Relaxed structures from a DFT study of these cases:
- an O vacancy with added H near the interface of monoclinic HfO2(001) on amorphous SiO2
- an O vacancy near the interface of monoclinic HfO2(001) on amorphous SiO2

They can include metastable forms and reference structures, such as a clean host or a free molecule. Learned potentials proposed many of the starting structures, and made any amorphous part.

A periodic cell (HHf50O177Si39, net moment 1 μB), relaxed in r2SCAN:
267
Lattice="11.4649 0 0 0.1224 11.5557 0 0 0 26.6217" pbc="T T T"
O 0.56 4.084 0.038
O 10.503 1.838 0.092
O 2.888 8.65 0.093
O 7.944 8.848 0.115
O 3.463 11.324 0.092
O 1.181 6.737 0.202
O 6.133 4.17 0.293
O 2.785 2.296 0.506
O 9.66 5.281 0.541
O 0.591 9.311 0.511
O 7.458 0.252 0.612
Hf 5.684 11.406 0.674
O 5.456 7.011 0.758
Hf 3.544 6.779 0.951
Hf 9.997 9.017 0.975
Hf 0.786 2.23 1.216
Hf 7.748 4.493 1.225
Hf 9.127 0.791 1.396
Hf 4.718 3.191 1.381
Hf 0.136 5.582 1.579
Hf 2.407 10.098 1.554
O 3.6 4.894 1.745
Hf 6.817 7.997 1.676
O 1.196 0.317 1.781
O 8.298 2.686 1.79
O 5.839 9.734 1.882
O 10.631 7.354 2
O 5.465 1.441 2.356
O 7.743 6.164 2.447
O 10.126 10.69 2.394
O 0.906 3.769 2.536
O 3.283 8.35 2.566
O 10.811 1.743 2.735
O 8.609 8.669 2.724
O 6.288 4.017 2.812
O 1.674 6.272 2.82
O 3.843 10.96 2.799
O 3.53 2.844 3.228
O 10.334 5.119 3.235
O 8.14 0.559 3.283
O 1.235 9.731 3.267
O 5.887 7.582 3.496
Hf 7.128 2.287 3.679
Hf 2.606 4.612 3.697
Hf 9.487 6.966 3.706
Hf 0.323 11.552 3.656
Hf 4.824 9.346 3.758
Hf 3.96 1.05 4.036
Hf 10.848 3.348 4.148
Hf 1.765 7.931 4.128
Hf 8.652 10.299 4.098
Hf 6.31 5.683 4.159
O 1.925 0.761 4.429
O 6.637 10.041 4.45
O 8.839 3.046 4.479
O 4.31 5.387 4.461
O 11.218 7.555 4.565
O 5.854 1.307 5.04
O 10.534 10.548 5.049
O 1.297 3.628 5.097
O 8.206 5.923 5.099
O 3.631 8.246 5.156
O 11.137 1.464 5.346
O 6.578 3.77 5.383
O 2.053 6.071 5.411
O 8.936 8.379 5.374
O 4.359 10.717 5.374
O 3.577 2.035 5.905
O 1.347 8.984 5.92
O 8.262 11.267 5.939
O 10.476 4.365 5.956
O 5.941 6.567 6.043
Hf 1.577 1.713 6.302
Hf 8.458 4.034 6.336
Hf 10.838 8.606 6.344
Hf 6.262 10.947 6.311
Hf 3.916 6.338 6.365
Hf 9.884 0.411 6.714
Hf 5.299 2.73 6.719
Hf 0.753 5.042 6.776
Hf 7.68 7.331 6.776
Hf 3.079 9.655 6.76
O 8.902 2.201 7.086
O 4.33 4.505 7.13
O 6.657 9.094 7.071
O 2.138 11.453 7.107
O 11.32 6.849 7.229
O 6.177 1.026 7.682
O 1.632 3.328 7.712
O 8.548 5.635 7.74
O 3.966 7.94 7.745
O 10.864 10.261 7.663
O 0.068 1.263 7.972
O 6.987 3.603 8.006
O 2.42 5.893 8.039
O 9.34 8.166 8.033
O 4.756 10.506 7.986
O 8.811 0.081 8.524
O 4.235 2.395 8.542
O 1.972 9.282 8.525
O 11.153 4.699 8.597
O 6.631 7.015 8.663
Hf 7.87 1.862 8.91
Hf 5.628 8.779 8.93
Hf 3.291 4.177 8.977
Hf 1.047 11.107 8.954
Hf 10.209 6.477 9.07
Hf 4.682 0.597 9.34
Hf 9.415 9.822 9.326
Hf 0.128 2.869 9.377
Hf 7.106 5.188 9.419
Hf 2.428 7.51 9.406
O 7.384 9.507 9.645
O 9.572 2.541 9.746
O 2.695 0.184 9.775
O 5.065 4.906 9.817
O 0.483 7.068 9.963
O 11.237 10.07 10.24
O 6.585 0.843 10.308
O 1.997 3.143 10.312
O 8.946 5.394 10.34
O 4.341 7.739 10.343
O 0.415 0.983 10.602
O 7.263 3.307 10.619
O 2.793 5.588 10.637
O 5.132 10.184 10.601
O 9.622 7.946 10.787
O 4.298 1.682 11.089
O 2.028 8.852 11.096
O 8.949 10.948 11.085
O 11.206 3.92 11.204
O 6.7 6.161 11.468
Hf 7.098 10.405 11.474
Hf 2.308 1.208 11.595
Hf 9.164 3.546 11.585
Hf 4.719 5.926 11.556
Hf 11.513 8.242 11.758
Hf 3.701 9.406 11.848
Hf 6.078 2.16 11.912
Hf 10.505 0.005 12.026
Hf 1.465 4.596 11.987
Hf 8.362 7.053 12.384
O 7.315 8.746 12.409
O 3.271 11.191 12.44
O 5.097 3.976 12.485
O 1.478 6.865 12.642
O 2.543 2.986 12.835
O 11.05 9.807 12.81
O 6.118 0.105 12.901
O 7.843 2.501 13.036
O 4.018 7.68 12.961
O 0.785 0.615 13.127
O 9.172 4.955 13.052
O 10.444 7.015 13.156
O 3.315 5.323 13.297
O 9.304 0.441 13.612
Si 3.934 3.475 13.575
O 0.37 4.74 13.613
Si 2.759 6.84 13.617
O 4.761 1.933 13.714
Si 10.466 5.516 13.904
H 10.129 2.775 14.091
Si 8.944 1.902 14.157
O 1.809 9.748 14.205
Si 5.319 0.487 14.269
O 8.106 7.015 14.387
Si 1.103 11.254 14.442
O 4.44 10.962 14.918
O 3.855 3.707 15.144
O 2.49 7.367 15.122
O 11.231 11.03 15.336
O 2.024 0.469 15.431
O 6.337 0.716 15.466
O 10.277 5.268 15.499
O 9.289 9.094 15.487
Si 1.876 8.811 15.554
O 8.404 2.099 15.705
Si 8.395 7.751 15.78
O 0.382 8.656 16.12
Si 10.623 9.745 16.113
Si 3.341 11.169 16.114
Si 7.002 1.784 16.46
O 6.975 8.052 16.476
O 6.057 3.104 16.572
Si 4.599 3.821 16.556
O 2.818 9.688 16.558
O 4.729 5.411 16.77
Si 10.298 5.787 17.029
O 9.172 6.942 16.986
O 3.752 0.493 17.355
O 0.302 6.369 17.383
O 3.582 3.144 17.61
O 10.278 10.165 17.619
O 4.722 7.926 17.686
Si 6.241 8.507 17.821
O 6.435 10.105 17.841
O 7.115 1.084 17.918
Si 4.287 6.388 17.975
O 10.036 4.703 18.244
Si 3.222 1.73 18.29
O 2.724 6.271 18.266
O 1.641 1.588 18.575
Si 1.201 6.463 18.715
Si 7.054 11.265 18.784
Si 10.088 10.688 19.12
O 5.123 5.837 19.24
O 6.775 7.891 19.247
O 10.807 0.488 19.304
O 1.067 7.883 19.447
O 8.508 10.897 19.395
Si 0.513 1.496 19.746
O 4.035 1.7 19.666
Si 10.789 4.43 19.687
O 0.679 5.321 19.731
O 11.241 2.909 19.907
O 5.968 11.352 19.976
Si 6.267 6.595 20.083
O 10.694 9.61 20.164
O 7.501 5.601 20.34
Si 0.688 9 20.518
O 1.864 10.131 20.46
Si 4.838 0.8 20.726
O 9.86 4.816 20.96
O 1.238 1.024 21.136
O 5.845 1.765 21.523
O 5.548 6.913 21.516
O 3.695 0.027 21.605
Si 8.394 5.05 21.57
Si 2.217 11.261 21.584
O 5.244 4.26 21.935
O 0.622 8.457 22.049
O 7.76 3.64 22.123
Si 6.255 3.063 22.362
Si 5.071 5.754 22.549
O 8.371 6.19 22.749
O 1.695 10.642 23.015
O 3.577 5.88 23.092
Si 0.763 9.334 23.404
O 6.035 5.817 23.85
O 6.064 2.546 23.897
O 10.778 9.79 23.936
Si 7.421 6.594 24.019
O 10.151 0.69 24.317
O 1.703 4.741 24.327
O 7.133 8.157 24.269
O 11.284 2.973 24.402
Si 3.223 5.212 24.537
O 8.288 10.412 24.493
O 3.542 1.438 24.579
O 1.357 8.418 24.595
O 10.692 5.476 24.758
Si 9.821 10.755 24.791
Si 4.81 2.457 24.892
O 4.114 3.905 24.914
Si 0.349 4.361 25.051
Si 11.113 1.602 25.195
Si 7.283 9.415 25.296
O 8.134 6.01 25.361
O 1.14 1.048 25.668
O 3.46 6.245 25.699
O 5.946 10.198 25.708
Si 9.69 6.199 25.793
Si 2.775 1.091 25.97
O 10.14 7.712 26.005
Si 1.39 8.222 26.193
O 5.222 1.841 26.358
O 9.986 10.76 26.411

A periodic cell (HHf50O177Si39, charge -1), relaxed in r2SCAN:
267
Lattice="11.4649 0 0 0.1224 11.5557 0 0 0 26.6217" pbc="T T T"
O 10.512 1.868 0.122
O 0.569 4.109 0.064
O 2.901 8.668 0.137
O 7.952 8.844 0.12
O 3.476 11.348 0.102
O 1.182 6.763 0.221
O 6.184 4.185 0.308
O 2.807 2.322 0.522
O 9.664 5.321 0.529
O 0.603 9.343 0.549
O 7.476 0.262 0.647
Hf 5.703 11.42 0.693
O 5.45 7.022 0.817
Hf 3.536 6.794 1.017
Hf 10.008 9.041 1.002
Hf 0.803 2.257 1.241
Hf 7.784 4.509 1.26
Hf 9.146 0.81 1.431
Hf 4.756 3.208 1.392
Hf 0.15 5.608 1.601
Hf 2.433 10.129 1.587
Hf 6.83 8.013 1.701
O 1.219 0.345 1.795
O 8.325 2.701 1.814
O 3.63 4.894 1.76
O 5.86 9.753 1.898
O 10.641 7.376 2.011
O 5.496 1.462 2.363
O 10.15 10.711 2.418
O 7.769 6.188 2.471
O 0.931 3.798 2.554
O 3.313 8.382 2.602
O 10.833 1.771 2.749
O 8.627 8.698 2.74
O 6.314 4.039 2.829
O 1.723 6.302 2.806
O 3.876 10.989 2.813
O 3.571 2.868 3.248
O 8.177 0.589 3.327
O 10.36 5.148 3.251
O 1.265 9.764 3.289
O 5.929 7.617 3.534
Hf 0.223 0.027 3.678
Hf 7.157 2.318 3.713
Hf 2.64 4.633 3.712
Hf 9.507 6.997 3.733
Hf 4.857 9.376 3.789
Hf 3.993 1.075 4.064
Hf 8.674 10.319 4.135
Hf 10.875 3.374 4.174
Hf 6.342 5.704 4.189
Hf 1.799 7.959 4.154
O 1.954 0.798 4.43
O 8.865 3.096 4.484
O 4.34 5.425 4.464
O 6.663 10.083 4.468
O 11.247 7.589 4.564
O 5.892 1.331 5.063
O 1.33 3.661 5.103
O 8.242 5.948 5.123
O 10.563 10.579 5.064
O 3.668 8.275 5.18
O 11.159 1.492 5.338
O 6.608 3.797 5.398
O 2.085 6.108 5.405
O 8.963 8.405 5.386
O 4.389 10.749 5.392
O 3.613 2.052 5.924
O 1.38 9.012 5.928
O 10.51 4.37 5.993
O 8.295 11.239 6.003
O 5.976 6.575 6.071
Hf 1.604 1.745 6.309
Hf 8.483 4.056 6.373
Hf 3.949 6.366 6.386
Hf 10.866 8.65 6.355
Hf 6.287 10.967 6.354
Hf 9.912 0.452 6.738
Hf 5.341 2.748 6.753
Hf 0.788 5.097 6.789
Hf 7.713 7.354 6.813
Hf 3.112 9.684 6.787
O 8.868 2.191 7.05
O 4.354 4.521 7.121
O 6.667 9.102 7.079
O 2.159 11.478 7.095
O 11.356 6.903 7.222
O 6.219 1.041 7.713
O 1.661 3.367 7.707
O 10.893 10.292 7.667
O 8.591 5.652 7.765
O 4.011 7.965 7.763
O 0.096 1.315 7.924
O 7.007 3.631 8.025
O 2.462 5.932 8.028
O 9.372 8.203 8.049
O 4.785 10.528 8.014
O 2.017 9.315 8.531
O 8.94 0.162 8.626
O 4.274 2.42 8.561
O 11.255 4.81 8.621
O 6.674 7.045 8.688
Hf 1.063 11.142 8.949
Hf 7.913 1.896 8.96
Hf 3.327 4.206 8.98
Hf 5.655 8.803 8.968
Hf 10.264 6.541 9.1
Hf 0.16 2.926 9.34
Hf 4.702 0.624 9.385
Hf 2.477 7.543 9.428
Hf 9.48 9.84 9.374
Hf 7.157 5.217 9.453
O 9.58 2.848 9.569
O 7.416 9.578 9.629
O 2.698 0.239 9.756
O 5.103 4.917 9.807
O 0.528 7.135 9.997
O 11.328 10.047 10.223
O 6.615 0.85 10.332
O 2.035 3.179 10.304
O 8.96 5.583 10.39
O 4.388 7.743 10.361
O 0.383 1.077 10.497
O 2.826 5.61 10.614
O 7.322 3.313 10.654
O 5.146 10.186 10.651
O 9.694 8.056 10.814
O 4.324 1.674 11.126
O 2.103 8.867 11.094
O 11.239 3.939 11.193
O 9.027 10.859 11.18
O 6.714 6.139 11.466
Hf 7.132 10.4 11.495
Hf 2.274 1.235 11.586
Hf 9.234 3.494 11.595
Hf 4.745 5.918 11.561
Hf 0.12 8.367 11.775
Hf 6.126 2.165 11.948
Hf 3.729 9.411 11.938
Hf 10.377 0.402 11.995
Hf 1.498 4.614 11.97
Hf 8.413 7.017 12.322
O 7.325 8.709 12.362
O 3.211 11.201 12.403
O 5.115 3.959 12.486
O 1.518 6.866 12.605
O 2.549 2.978 12.832
O 6.173 0.116 12.92
O 11.34 10.024 12.865
O 0.722 0.667 12.989
O 9.261 4.986 13.031
O 4.071 7.617 12.97
O 7.77 2.618 13.171
O 10.479 7.101 13.159
O 3.325 5.278 13.256
Si 3.943 3.458 13.569
O 0.417 4.779 13.604
Si 2.788 6.793 13.596
O 9.286 0.537 13.688
O 4.771 1.918 13.741
Si 10.53 5.586 13.886
O 1.91 9.441 14.018
Si 0.896 10.902 14.039
Si 8.89 1.992 14.24
H 10.067 2.876 14.245
Si 5.325 0.463 14.27
O 8.021 6.947 14.322
O 4.434 10.882 14.791
O 1.867 0.178 15.056
O 3.866 3.721 15.139
O 2.556 7.19 15.141
O 11.2 10.798 15.228
O 6.289 0.647 15.521
O 10.387 5.409 15.497
Si 1.908 8.652 15.461
O 9.27 8.888 15.557
Si 8.247 7.628 15.748
O 8.337 2.099 15.797
Si 3.191 11.081 15.856
O 0.403 8.458 15.976
Si 10.65 9.553 16.06
O 6.832 8.084 16.386
O 2.792 9.602 16.436
Si 6.946 1.714 16.524
Si 4.536 3.758 16.59
O 5.967 3.002 16.675
O 4.726 5.33 16.872
Si 10.148 5.769 17.049
O 8.831 6.695 16.979
O 3.526 0.502 17.061
O 3.453 3.098 17.594
O 11.415 6.586 17.641
O 4.577 7.871 17.628
O 10.422 9.987 17.592
Si 6.089 8.468 17.751
O 6.256 10.068 17.866
O 7.095 0.987 17.969
Si 4.12 6.349 17.961
Si 3.094 1.623 18.146
O 9.994 4.541 18.138
O 2.527 6.194 18.062
O 1.531 1.518 18.535
Si 1.09 6.401 18.756
Si 7.03 11.147 18.793
Si 10.102 10.497 19.067
O 6.641 7.828 19.162
O 10.756 0.326 19.335
O 4.831 5.909 19.349
O 8.502 10.658 19.268
O 4.002 1.411 19.447
Si 10.704 4.303 19.605
Si 0.427 1.393 19.72
O 0.634 5.135 19.657
O 1.208 7.704 19.679
O 11.089 2.773 19.89
Si 6.11 6.59 20.062
O 10.695 9.42 20.128
O 6.065 11.283 20.089
O 7.331 5.558 20.265
O 1.829 10.076 20.488
Si 4.808 0.729 20.649
Si 0.696 8.906 20.586
O 9.742 4.788 20.822
O 1.203 0.983 21.106
O 5.677 1.861 21.384
Si 8.289 5.035 21.463
O 5.526 6.963 21.544
O 3.671 0.003 21.578
Si 2.194 11.237 21.575
O 7.673 3.628 22.044
O 5.172 4.32 21.965
O 0.592 8.452 22.138
Si 6.16 3.078 22.297
Si 5.05 5.814 22.587
O 8.319 6.187 22.636
O 1.693 10.659 23.03
O 3.571 5.957 23.163
Si 0.765 9.364 23.458
O 6.017 2.494 23.814
O 6.045 5.862 23.862
Si 7.45 6.621 23.959
O 10.786 9.828 23.988
O 7.178 8.188 24.237
O 10.148 0.726 24.35
O 11.27 3.008 24.431
O 1.75 4.699 24.362
O 8.293 10.447 24.523
O 3.527 1.468 24.592
Si 3.249 5.227 24.587
O 1.381 8.462 24.642
O 10.764 5.536 24.769
Si 9.821 10.794 24.831
Si 4.817 2.46 24.881
O 4.176 3.933 24.921
Si 0.375 4.383 25.076
Si 11.113 1.637 25.226
O 8.202 6.037 25.271
Si 7.297 9.422 25.303
O 1.144 1.083 25.69
O 5.96 10.2 25.724
O 3.461 6.239 25.768
Si 9.725 6.242 25.782
Si 2.78 1.117 25.991
O 10.165 7.755 26.015
Si 1.402 8.252 26.236
O 5.251 1.856 26.344
O 9.991 10.794 26.447

A periodic cell (HHf50O177Si39, charge +3), relaxed in r2SCAN:
267
Lattice="11.4649 0 0 0.1224 11.5557 0 0 0 26.6217" pbc="T T T"
O 0.523 4.065 0.009
O 10.452 1.834 0.069
O 2.858 8.627 0.063
O 7.909 8.845 0.104
O 3.408 11.301 0.073
O 1.167 6.71 0.198
O 6.061 4.143 0.27
O 2.74 2.271 0.482
O 9.619 5.253 0.539
O 0.555 9.281 0.478
O 7.41 0.251 0.588
Hf 5.641 11.388 0.611
O 5.454 6.981 0.714
Hf 3.54 6.757 0.863
Hf 9.963 8.995 0.938
Hf 0.74 2.211 1.176
Hf 7.686 4.483 1.181
Hf 4.647 3.167 1.333
Hf 9.084 0.774 1.355
Hf 0.091 5.557 1.54
Hf 2.357 10.073 1.512
Hf 6.783 7.993 1.643
O 3.541 4.891 1.73
O 1.14 0.29 1.766
O 8.242 2.678 1.782
O 5.783 9.717 1.861
O 10.593 7.336 1.996
O 5.409 1.434 2.341
O 7.698 6.146 2.434
O 10.076 10.674 2.389
O 0.851 3.748 2.513
O 3.228 8.322 2.543
O 10.761 1.723 2.719
O 8.567 8.65 2.714
O 6.234 4.011 2.789
O 1.585 6.24 2.842
O 3.778 10.935 2.785
O 3.456 2.817 3.196
O 10.271 5.087 3.219
O 1.176 9.7 3.246
O 8.079 0.533 3.255
O 5.832 7.558 3.47
Hf 7.07 2.264 3.621
Hf 0.27 11.519 3.612
Hf 2.555 4.591 3.651
Hf 9.441 6.934 3.666
Hf 4.768 9.317 3.709
Hf 3.907 1.029 3.983
Hf 10.793 3.326 4.103
Hf 6.258 5.665 4.113
Hf 1.707 7.906 4.083
Hf 8.609 10.285 4.057
O 1.869 0.736 4.417
O 6.593 10.011 4.439
O 8.788 2.991 4.496
O 4.256 5.363 4.455
O 11.162 7.523 4.572
O 5.792 1.279 5.019
O 1.233 3.595 5.086
O 8.147 5.893 5.096
O 3.571 8.21 5.138
O 10.481 10.511 5.05
O 11.076 1.433 5.344
O 6.521 3.744 5.358
O 1.989 6.035 5.42
O 8.878 8.354 5.375
O 4.302 10.68 5.353
O 3.519 2.026 5.875
O 10.42 4.364 5.934
O 1.294 8.962 5.912
O 8.213 11.287 5.921
O 5.888 6.558 6.032
Hf 1.528 1.695 6.243
Hf 8.411 4.018 6.283
Hf 3.865 6.315 6.32
Hf 10.788 8.588 6.302
Hf 6.214 10.933 6.25
Hf 9.835 0.39 6.683
Hf 5.24 2.711 6.659
Hf 0.697 5.007 6.734
Hf 7.621 7.319 6.733
Hf 3.035 9.62 6.707
O 4.275 4.486 7.127
O 6.621 9.089 7.077
O 2.086 11.428 7.094
O 8.918 2.219 7.166
O 11.253 6.813 7.247
O 6.142 1.024 7.663
O 1.564 3.313 7.713
O 3.913 7.92 7.736
O 10.805 10.248 7.667
O 8.488 5.625 7.755
O 0.018 1.243 7.982
O 6.925 3.595 7.962
O 2.354 5.862 8.043
O 9.29 8.159 8.045
O 4.704 10.491 7.957
O 8.742 0.051 8.536
O 4.17 2.366 8.514
O 1.913 9.245 8.52
O 11.024 4.62 8.608
O 6.569 7.008 8.667
Hf 7.792 1.834 8.861
Hf 3.234 4.146 8.935
Hf 5.571 8.768 8.891
Hf 1.024 11.076 8.88
Hf 10.145 6.443 9
Hf 4.624 0.564 9.271
Hf 0.092 2.82 9.348
Hf 6.99 5.162 9.338
Hf 9.346 9.804 9.292
Hf 2.383 7.474 9.359
O 7.357 9.479 9.665
O 2.653 0.122 9.763
O 4.997 4.914 9.803
O 0.418 6.986 9.947
O 9.524 2.364 9.964
O 11.178 10.045 10.242
O 6.518 0.81 10.268
O 1.913 3.102 10.299
O 4.267 7.718 10.331
O 8.839 5.346 10.392
O 7.183 3.303 10.524
O 0.388 0.907 10.606
O 5.075 10.143 10.579
O 2.727 5.554 10.664
O 9.561 7.869 10.826
O 4.229 1.644 11.04
O 1.916 8.738 11.124
O 8.917 11.007 11.202
O 11.132 3.865 11.252
Hf 9.098 3.655 11.411
Hf 7.019 10.439 11.432
O 6.642 6.177 11.542
Hf 2.299 1.131 11.576
Hf 4.638 5.913 11.564
Hf 11.482 7.982 11.744
Hf 5.977 2.15 11.828
Hf 3.624 9.334 11.811
Hf 10.76 11.261 11.877
Hf 1.459 4.495 11.978
O 5.048 3.972 12.446
Hf 8.217 7.148 12.381
O 3.247 11.121 12.44
O 7.27 8.84 12.489
O 2.557 2.909 12.784
O 1.353 6.774 12.779
O 10.944 9.559 12.787
O 6.094 0.131 12.859
O 7.769 2.484 12.872
O 10.216 6.252 12.94
O 3.915 7.631 12.949
O 0.757 0.45 13.087
O 3.282 5.282 13.295
Si 3.904 3.46 13.571
O 9.585 3.787 13.58
O 4.794 1.962 13.688
Si 2.701 6.779 13.682
O 9.648 1.07 13.762
O 0.614 4.505 13.764
Si 10.617 5.058 14.039
Si 8.789 2.427 14.14
O 1.792 9.666 14.233
Si 5.389 0.545 14.27
O 8.131 6.907 14.363
Si 1.129 11.169 14.444
H 10.07 0.55 14.5
O 4.507 11.085 14.985
O 3.744 3.637 15.137
O 2.484 7.327 15.183
O 11.134 10.977 15.199
O 6.556 0.828 15.317
O 1.985 0.409 15.447
O 9.376 8.954 15.443
O 10.383 5.08 15.617
Si 1.936 8.794 15.631
O 8.345 2.515 15.68
Si 8.439 7.64 15.778
Si 10.617 9.706 16.142
Si 3.372 11.213 16.157
O 0.456 8.737 16.256
Si 6.989 1.905 16.443
O 7.04 8.003 16.464
O 2.924 9.696 16.55
O 5.929 3.111 16.561
Si 4.475 3.847 16.552
O 4.615 5.442 16.672
O 9.224 6.827 16.955
Si 10.371 5.704 17.12
O 3.733 0.577 17.375
O 0.367 6.322 17.415
O 3.483 3.211 17.641
O 4.774 7.934 17.645
O 10.183 10.273 17.558
O 7.172 1.112 17.825
Si 6.296 8.505 17.802
O 6.51 10.106 17.758
Si 4.326 6.402 17.947
Si 3.18 1.791 18.345
O 10.082 4.671 18.347
O 2.786 6.313 18.352
O 1.609 1.595 18.613
Si 7.057 11.294 18.719
Si 1.249 6.444 18.773
O 5.269 5.79 19.101
Si 10.059 10.727 19.112
O 6.817 7.902 19.231
O 10.797 0.507 19.307
O 1.04 7.877 19.445
O 8.485 10.953 19.392
O 4.015 1.776 19.702
Si 0.505 1.487 19.81
Si 10.838 4.423 19.802
O 0.739 5.299 19.787
O 5.905 11.394 19.833
O 11.255 2.899 20.025
Si 6.324 6.573 20.042
O 10.67 9.601 20.086
O 7.571 5.614 20.348
Si 0.655 9.002 20.504
O 1.841 10.119 20.451
Si 4.833 0.809 20.701
O 9.907 4.838 21.054
O 1.237 0.99 21.178
O 5.515 6.854 21.432
O 5.892 1.71 21.502
O 3.705 0 21.565
Si 8.414 5.045 21.61
Si 2.229 11.224 21.59
O 5.244 4.207 21.875
O 0.551 8.465 22.03
O 7.763 3.628 22.127
Si 6.262 3.03 22.337
Si 5.046 5.703 22.478
O 8.356 6.175 22.793
O 3.546 5.817 23.015
O 1.722 10.592 23.02
Si 0.747 9.312 23.395
O 5.985 5.782 23.801
O 6.025 2.524 23.872
Si 7.362 6.555 24.028
O 10.783 9.792 23.961
O 10.089 0.683 24.303
O 1.65 4.759 24.295
O 7.077 8.117 24.277
O 11.254 2.957 24.369
O 3.494 1.4 24.547
Si 3.186 5.183 24.47
O 8.263 10.372 24.472
O 1.323 8.356 24.566
O 10.627 5.446 24.745
Si 4.76 2.427 24.849
Si 9.787 10.745 24.778
O 4.049 3.867 24.886
Si 0.306 4.348 25.016
Si 11.062 1.595 25.165
Si 7.25 9.389 25.269
O 8.056 5.972 25.393
O 3.446 6.226 25.63
O 1.085 1.037 25.662
O 5.911 10.175 25.679
Si 9.628 6.161 25.781
Si 2.725 1.066 25.936
O 10.088 7.673 26.004
Si 1.36 8.187 26.161
O 5.166 1.811 26.326
O 9.939 10.755 26.408
